First-principles data

With DFT-r2SCAN, we obtain for VRbCl6 [Imm2] (remark: doubtful) a hole effective mass (harmonic mean over directions) of 1.711 m₀.
With DFT-r2SCAN, we obtain for Al3InAs3Sb [Cm] a hole effective mass (harmonic mean over directions) of 0.211 m₀.